Calculated properties

LAK + Boltzmann transport with a constant mean free path gives tetragonal SrZn₂Ge₂ (I4/mmm, No. 139) (structure optimized with r2SCAN) (remark: the same calculation in r2SCAN missed its lab check) an ordinary Hall effect (OHE) coefficient in a weak a-axis magnetic field at 295 K (negative for electrons) of 4.15 ×10⁻¹⁰ m³/C, an initial slope dρ_H/dB of the ordinary Hall resistivity at 295 K for B ∥ c (negative if electron-like) of 0.448 ×10⁻¹⁰ m³/C and a low-field ordinary Hall constant at 295 K, averaged over field directions (positive if hole-like) of 2.92 ×10⁻¹⁰ m³/C.

HSE06 + Boltzmann transport with a constant mean free path predicts that tetragonal LuAg₄ (I4/m, No. 87) (structure optimized with r2SCAN) (remark: the same calculation in r2SCAN missed its lab check; a component's sign depends on the scattering that is assumed) has an ordinary Hall effect (OHE) coefficient in a weak a-axis magnetic field at 295 K (negative for electrons) of 3.10 ×10⁻¹⁰ m³/C, an initial slope dρ_H/dB of the ordinary Hall resistivity at 295 K for B ∥ c (negative if electron-like) of 0.137 ×10⁻¹⁰ m³/C and a low-field ordinary Hall constant at 295 K, averaged over field directions (positive if hole-like) of 2.11 ×10⁻¹⁰ m³/C.

r2SCAN + Boltzmann transport with a constant relaxation time gives orthorhombic Zr₃Ga₅ (Cmcm, No. 63) (geometry optimized at the r²SCAN level, axis convention b < a < c) (remark: this method missed its lab check on Hall coefficients for a constant mean free path) an ordinary Hall effect (OHE) coefficient in a weak a-axis magnetic field at 295 K (negative for electrons) of 6.69 ×10⁻¹⁰ m³/C, an ordinary Hall coefficient for B ∥ b and ω_cτ ≪ 1 at 295 K (R_H < 0 for electrons) of 4.26 ×10⁻¹⁰ m³/C, an initial slope dρ_H/dB of the ordinary Hall resistivity at 295 K for B ∥ c (negative if electron-like) of 4.18 ×10⁻¹⁰ m³/C and a low-field ordinary Hall constant at 295 K, averaged over field directions (positive if hole-like) of 5.04 ×10⁻¹⁰ m³/C.

LAK + Boltzmann transport with a constant mean free path gives C15 ScNi₂ (structure optimized with r2SCAN) (remark: the same calculation in r2SCAN missed its lab check) a 295 K ordinary Hall coeff. (low field, − for electrons, + for holes) of 0.824 ×10⁻¹⁰ m³/C.

LAK + Boltzmann transport with a constant mean free path gives Cu3Au-type ScIr₃ (structure optimized with r2SCAN) (remark: the same calculation in r2SCAN missed its lab check) a 295 K ordinary Hall coeff. (low field, − for electrons, + for holes) of 0.550 ×10⁻¹⁰ m³/C.

LAK + Boltzmann transport with a constant mean free path predicts that δ-TaN (structure optimized with r2SCAN) (remark: the same calculation in r2SCAN missed its lab check; the lattice has imaginary phonons at 295 K in one or more functionals) has a 295 K ordinary Hall coeff. (low field, − for electrons, + for holes) of -0.456 ×10⁻¹⁰ m³/C.

PBEsol + Boltzmann transport with a constant relaxation time gives Pt5P2 (C2/c) (r2SCAN structure, axes b < c < a) (remark: the same calculation in r2SCAN missed its lab check on Hall coefficients for a constant mean free path; a component's sign depends on the scattering that is assumed) a low-field ordinary Hall constant at 295 K, averaged over field directions (positive if hole-like) of 2.02 ×10⁻¹⁰ m³/C.

PBEsol + Boltzmann transport with a constant mean free path predicts that cubic RbBi₂ (Fd3̄m, No. 227) (structure optimized with r2SCAN) (remark: the same calculation in r2SCAN missed its lab check; without dispersion, so weakly bound layers or chains may lie too far apart) has a 295 K ordinary Hall coeff. (low field, − for electrons, + for holes) of -0.614 ×10⁻¹⁰ m³/C.

PBEsol + Boltzmann transport with a constant relaxation time gives orthorhombic Li₂Rh₃B₂ (Pbam, No. 55) (r2SCAN-optimized geometry with lattice parameters c < a < b) (remark: the same calculation in r2SCAN missed its lab check on Hall coefficients for a constant mean free path; the mean Hall coefficient's sign depends on the scattering that is assumed) an ordinary Hall effect (OHE) coefficient in a weak a-axis magnetic field at 295 K (negative for electrons) of 5.46 ×10⁻¹⁰ m³/C, an ordinary Hall coefficient for B ∥ b and ω_cτ ≪ 1 at 295 K (R_H < 0 for electrons) of 3.51 ×10⁻¹⁰ m³/C, an initial slope dρ_H/dB of the ordinary Hall resistivity at 295 K for B ∥ c (negative if electron-like) of -10.0 ×10⁻¹⁰ m³/C and a low-field ordinary Hall constant at 295 K, averaged over field directions (positive if hole-like) of -0.358 ×10⁻¹⁰ m³/C.

r2SCAN + spin-orbit coupling + Boltzmann transport with a constant mean free path gives orthorhombic Sr₃Sn₅ (Cmcm, No. 63) (geometry optimized at the r²SCAN level, axis convention b < a < c) (remark: the same calculation in r2SCAN missed its lab check) an ordinary Hall effect (OHE) coefficient in a weak a-axis magnetic field at 295 K (negative for electrons) of 2.90 ×10⁻¹⁰ m³/C, an ordinary Hall coefficient for B ∥ b and ω_cτ ≪ 1 at 295 K (R_H < 0 for electrons) of 4.53 ×10⁻¹⁰ m³/C, an initial slope dρ_H/dB of the ordinary Hall resistivity at 295 K for B ∥ c (negative if electron-like) of -0.060 ×10⁻¹⁰ m³/C and a low-field ordinary Hall constant at 295 K, averaged over field directions (positive if hole-like) of 2.46 ×10⁻¹⁰ m³/C.

PBEsol + Boltzmann transport with a constant relaxation time gives L12 YPd₃ (structure optimized with r2SCAN) (remark: the same calculation in r2SCAN missed its lab check on Hall coefficients for a constant mean free path) a 295 K ordinary Hall coeff. (low field, − for electrons, + for holes) of 0.988 ×10⁻¹⁰ m³/C.

r2SCAN + spin-orbit coupling + Boltzmann transport with a constant relaxation time gives YCuPb (P63mc) (r2SCAN structure) (remark: the same calculation in r2SCAN missed its lab check on Hall coefficients for a constant mean free path; the mean Hall coefficient's sign depends on the scattering that is assumed; so anisotropic that a polycrystal's value can lie far from the mean) an ordinary Hall effect (OHE) coefficient in a weak a-axis magnetic field at 295 K (negative for electrons) of 26.7 ×10⁻¹⁰ m³/C, an initial slope dρ_H/dB of the ordinary Hall resistivity at 295 K for B ∥ c (negative if electron-like) of 61.4 ×10⁻¹⁰ m³/C and a low-field ordinary Hall constant at 295 K, averaged over field directions (positive if hole-like) of 38.3 ×10⁻¹⁰ m³/C.

r2SCAN + spin-orbit coupling + Boltzmann transport with a constant relaxation time predicts that hexagonal LaRhSn (P6̄2m, No. 189) (structure optimized with r2SCAN) (remark: the same calculation in r2SCAN missed its lab check on Hall coefficients for a constant mean free path) has an ordinary Hall effect (OHE) coefficient in a weak a-axis magnetic field at 295 K (negative for electrons) of -0.331 ×10⁻¹⁰ m³/C, an initial slope dρ_H/dB of the ordinary Hall resistivity at 295 K for B ∥ c (negative if electron-like) of 7.76 ×10⁻¹⁰ m³/C and a low-field ordinary Hall constant at 295 K, averaged over field directions (positive if hole-like) of 2.37 ×10⁻¹⁰ m³/C.

HSE06 + Boltzmann transport with a constant mean free path gives trigonal BaGa₂H₂ (P3̄m1, No. 164) (structure optimized with r2SCAN) (remark: the same calculation in r2SCAN missed its lab check; its Fermi surface is small, so slight doping could change this greatly; the mean Hall coefficient's sign depends on the scattering that is assumed) an ordinary Hall effect (OHE) coefficient in a weak a-axis magnetic field at 295 K (negative for electrons) of -216 ×10⁻¹⁰ m³/C, an initial slope dρ_H/dB of the ordinary Hall resistivity at 295 K for B ∥ c (negative if electron-like) of 131 ×10⁻¹⁰ m³/C and a low-field ordinary Hall constant at 295 K, averaged over field directions (positive if hole-like) of -101 ×10⁻¹⁰ m³/C.

PBEsol + Boltzmann transport with a constant mean free path predicts that trigonal Ti₃O (P312, No. 149) (structure optimized with r2SCAN) (remark: the same calculation in r2SCAN missed its lab check; a component's sign depends on the scattering that is assumed) has an ordinary Hall effect (OHE) coefficient in a weak a-axis magnetic field at 295 K (negative for electrons) of -6.74 ×10⁻¹⁰ m³/C, an initial slope dρ_H/dB of the ordinary Hall resistivity at 295 K for B ∥ c (negative if electron-like) of 1.81 ×10⁻¹⁰ m³/C and a low-field ordinary Hall constant at 295 K, averaged over field directions (positive if hole-like) of -3.89 ×10⁻¹⁰ m³/C.

PBEsol + Boltzmann transport with a constant relaxation time predicts that tetragonal CaCu₂P₂ (I4/mmm, No. 139) (structure optimized with r2SCAN) (remark: the same calculation in r2SCAN missed its lab check on Hall coefficients for a constant mean free path; the mean Hall coefficient's sign depends on the scattering that is assumed) has an ordinary Hall effect (OHE) coefficient in a weak a-axis magnetic field at 295 K (negative for electrons) of 6.91 ×10⁻¹⁰ m³/C, an initial slope dρ_H/dB of the ordinary Hall resistivity at 295 K for B ∥ c (negative if electron-like) of -2.52 ×10⁻¹⁰ m³/C and a low-field ordinary Hall constant at 295 K, averaged over field directions (positive if hole-like) of 3.77 ×10⁻¹⁰ m³/C.

HSE06 + Boltzmann transport with a constant mean free path predicts that orthorhombic Al₂NiSc (Cmcm, No. 63) (r2SCAN-optimized geometry with lattice parameters a < c < b) (remark: the same calculation in r2SCAN missed its lab check; a component's sign depends on the scattering that is assumed; so anisotropic that a polycrystal's value can lie far from the mean) has an ordinary Hall effect (OHE) coefficient in a weak a-axis magnetic field at 295 K (negative for electrons) of 1.37 ×10⁻¹⁰ m³/C, an ordinary Hall coefficient for B ∥ b and ω_cτ ≪ 1 at 295 K (R_H < 0 for electrons) of 3.92 ×10⁻¹⁰ m³/C, an initial slope dρ_H/dB of the ordinary Hall resistivity at 295 K for B ∥ c (negative if electron-like) of 1.41 ×10⁻¹⁰ m³/C and a low-field ordinary Hall constant at 295 K, averaged over field directions (positive if hole-like) of 2.23 ×10⁻¹⁰ m³/C.

r2SCAN + spin-orbit coupling + Boltzmann transport with a constant mean free path predicts that LuNiSi2 (Cmcm) (r2SCAN structure, axes a < c < b) (remark: the same calculation in r2SCAN missed its lab check; a component's sign depends on the scattering that is assumed) has an ordinary Hall effect (OHE) coefficient in a weak a-axis magnetic field at 295 K (negative for electrons) of 3.63 ×10⁻¹⁰ m³/C, an ordinary Hall coefficient for B ∥ b and ω_cτ ≪ 1 at 295 K (R_H < 0 for electrons) of 1.07 ×10⁻¹⁰ m³/C, an initial slope dρ_H/dB of the ordinary Hall resistivity at 295 K for B ∥ c (negative if electron-like) of 0.651 ×10⁻¹⁰ m³/C and a low-field ordinary Hall constant at 295 K, averaged over field directions (positive if hole-like) of 1.78 ×10⁻¹⁰ m³/C.

r2SCAN + spin-orbit coupling + Boltzmann transport with a constant mean free path predicts that hexagonal MgRh₆P₄ (P6̄m2, No. 187) (structure optimized with r2SCAN) (remark: the same calculation in r2SCAN missed its lab check; the mean Hall coefficient's sign depends on the scattering that is assumed) has an ordinary Hall effect (OHE) coefficient in a weak a-axis magnetic field at 295 K (negative for electrons) of -3.90 ×10⁻¹⁰ m³/C, an initial slope dρ_H/dB of the ordinary Hall resistivity at 295 K for B ∥ c (negative if electron-like) of 6.79 ×10⁻¹⁰ m³/C and a low-field ordinary Hall constant at 295 K, averaged over field directions (positive if hole-like) of -0.337 ×10⁻¹⁰ m³/C.

HSE06 + Boltzmann transport with a constant mean free path gives D011 Al₃Ni (r2SCAN-optimized geometry with lattice parameters c < a < b) (remark: the same calculation in r2SCAN missed its lab check; a component's sign depends on the scattering that is assumed) an ordinary Hall effect (OHE) coefficient in a weak a-axis magnetic field at 295 K (negative for electrons) of 6.88 ×10⁻¹⁰ m³/C, an ordinary Hall coefficient for B ∥ b and ω_cτ ≪ 1 at 295 K (R_H < 0 for electrons) of 1.94 ×10⁻¹⁰ m³/C, an initial slope dρ_H/dB of the ordinary Hall resistivity at 295 K for B ∥ c (negative if electron-like) of 3.31 ×10⁻¹⁰ m³/C and a low-field ordinary Hall constant at 295 K, averaged over field directions (positive if hole-like) of 4.04 ×10⁻¹⁰ m³/C.

r2SCAN + spin-orbit coupling + Boltzmann transport with a constant mean free path predicts that trigonal Ni₂Ga₃ (P3̄m1, No. 164) (structure optimized with r2SCAN) (remark: the same calculation in r2SCAN missed its lab check) has an ordinary Hall effect (OHE) coefficient in a weak a-axis magnetic field at 295 K (negative for electrons) of 1.73 ×10⁻¹⁰ m³/C, an initial slope dρ_H/dB of the ordinary Hall resistivity at 295 K for B ∥ c (negative if electron-like) of 3.09 ×10⁻¹⁰ m³/C and a low-field ordinary Hall constant at 295 K, averaged over field directions (positive if hole-like) of 2.19 ×10⁻¹⁰ m³/C.

PBEsol + Boltzmann transport with a constant relaxation time gives orthorhombic Y₂Ni₂Sn (Immm, No. 71) (r²SCAN geometry, a < b < c setting) (remark: the same calculation in r2SCAN missed its lab check on Hall coefficients for a constant mean free path; a component's sign depends on the scattering that is assumed) an ordinary Hall effect (OHE) coefficient in a weak a-axis magnetic field at 295 K (negative for electrons) of -3.61 ×10⁻¹⁰ m³/C, an ordinary Hall coefficient for B ∥ b and ω_cτ ≪ 1 at 295 K (R_H < 0 for electrons) of -3.31 ×10⁻¹⁰ m³/C, an initial slope dρ_H/dB of the ordinary Hall resistivity at 295 K for B ∥ c (negative if electron-like) of -1.28 ×10⁻¹⁰ m³/C and a low-field ordinary Hall constant at 295 K, averaged over field directions (positive if hole-like) of -2.73 ×10⁻¹⁰ m³/C.

r2SCAN + spin-orbit coupling + Boltzmann transport with a constant relaxation time predicts that C15 ScIr₂ (structure optimized with r2SCAN) (remark: the same calculation in r2SCAN missed its lab check on Hall coefficients for a constant mean free path; the lattice has imaginary phonons at 295 K in one or more functionals; the mean Hall coefficient's sign depends on the scattering that is assumed) has a 295 K ordinary Hall coeff. (low field, − for electrons, + for holes) of -15.1 ×10⁻¹⁰ m³/C.

PBEsol + Boltzmann transport with electron-phonon scattering gives L12 TiPt3 (Pm-3m) (remark: the same calculation in r2SCAN missed its lab check on Hall coefficients for a constant mean free path) a 295 K ordinary Hall coeff. (low field, − for electrons, + for holes) of 29.0 ×10⁻¹⁰ m³/C and a 295 K carrier Hall mobility (phonon scattering only) of 210 cm²/(V s).

r2SCAN + spin-orbit coupling + Boltzmann transport with a constant relaxation time gives CsCl-type LuCd (Pm-3m) (r2SCAN structure) (remark: the same calculation in r2SCAN missed its lab check on Hall coefficients for a constant mean free path; the mean Hall coefficient's sign depends on the scattering that is assumed) a 295 K ordinary Hall coeff. (low field, − for electrons, + for holes) of 0.934 ×10⁻¹⁰ m³/C.

HSE06 + Boltzmann transport with a constant mean free path predicts that hexagonal Li₃Zn₂Sn₄ (P6₃/mmc, No. 194) (structure optimized with r2SCAN) (remark: the same calculation in r2SCAN missed its lab check) has an ordinary Hall effect (OHE) coefficient in a weak a-axis magnetic field at 295 K (negative for electrons) of 11.7 ×10⁻¹⁰ m³/C, an initial slope dρ_H/dB of the ordinary Hall resistivity at 295 K for B ∥ c (negative if electron-like) of 13.7 ×10⁻¹⁰ m³/C and a low-field ordinary Hall constant at 295 K, averaged over field directions (positive if hole-like) of 12.4 ×10⁻¹⁰ m³/C.

r2SCAN + Boltzmann transport with a constant relaxation time predicts that cubic Sc₄Ir₇Si₆ (Im3̄m, No. 229) (structure optimized with r2SCAN) (remark: this method missed its lab check on Hall coefficients for a constant mean free path; the mean Hall coefficient's sign depends on the scattering that is assumed) has a 295 K ordinary Hall coeff. (low field, − for electrons, + for holes) of -1.82 ×10⁻¹⁰ m³/C.

LAK + Boltzmann transport with a constant relaxation time gives Nb5Pd4As4 (I4/m) (r2SCAN structure) (remark: the same calculation in r2SCAN missed its lab check on Hall coefficients for a constant mean free path) an ordinary Hall effect (OHE) coefficient in a weak a-axis magnetic field at 295 K (negative for electrons) of 1.85 ×10⁻¹⁰ m³/C, an initial slope dρ_H/dB of the ordinary Hall resistivity at 295 K for B ∥ c (negative if electron-like) of 16.1 ×10⁻¹⁰ m³/C and a low-field ordinary Hall constant at 295 K, averaged over field directions (positive if hole-like) of 6.59 ×10⁻¹⁰ m³/C.

LAK + Boltzmann transport with a constant mean free path predicts that tetragonal TiIr (P4/mmm, No. 123) (structure optimized with r2SCAN) (remark: the same calculation in r2SCAN missed its lab check; the lattice has imaginary phonons at 295 K in one or more functionals; the mean Hall coefficient's sign depends on the scattering that is assumed) has an ordinary Hall effect (OHE) coefficient in a weak a-axis magnetic field at 295 K (negative for electrons) of 0.249 ×10⁻¹⁰ m³/C, an initial slope dρ_H/dB of the ordinary Hall resistivity at 295 K for B ∥ c (negative if electron-like) of -1.84 ×10⁻¹⁰ m³/C and a low-field ordinary Hall constant at 295 K, averaged over field directions (positive if hole-like) of -0.449 ×10⁻¹⁰ m³/C.

RPBE + Boltzmann transport with electron-phonon scattering predicts that rocksalt TaC (Fm3̄m, No. 225) (remark: the same calculation in r2SCAN missed its lab check on Hall coefficients for a constant mean free path; the phonons aren't converged) has a 295 K ordinary Hall coeff. (low field, − for electrons, + for holes) of -1.05 ×10⁻¹⁰ m³/C and a 295 K carrier Hall mobility (phonon scattering only) of 5.7 cm²/(V s).

LAK + Boltzmann transport with a constant mean free path gives tetragonal BaZn₂Si₂ (I4/mmm, No. 139) (structure optimized with r2SCAN) (remark: the same calculation in r2SCAN missed its lab check; a component's sign depends on the scattering that is assumed) an ordinary Hall effect (OHE) coefficient in a weak a-axis magnetic field at 295 K (negative for electrons) of 7.72 ×10⁻¹⁰ m³/C, an initial slope dρ_H/dB of the ordinary Hall resistivity at 295 K for B ∥ c (negative if electron-like) of 2.46 ×10⁻¹⁰ m³/C and a low-field ordinary Hall constant at 295 K, averaged over field directions (positive if hole-like) of 5.97 ×10⁻¹⁰ m³/C.

PBEsol + Boltzmann transport with a constant relaxation time predicts that tetragonal YPd₂Si₂ (I4/mmm, No. 139) (structure optimized with r2SCAN) (remark: the same calculation in r2SCAN missed its lab check on Hall coefficients for a constant mean free path) has an ordinary Hall effect (OHE) coefficient in a weak a-axis magnetic field at 295 K (negative for electrons) of 1.16 ×10⁻¹⁰ m³/C, an initial slope dρ_H/dB of the ordinary Hall resistivity at 295 K for B ∥ c (negative if electron-like) of -1.17 ×10⁻¹⁰ m³/C and a low-field ordinary Hall constant at 295 K, averaged over field directions (positive if hole-like) of 0.384 ×10⁻¹⁰ m³/C.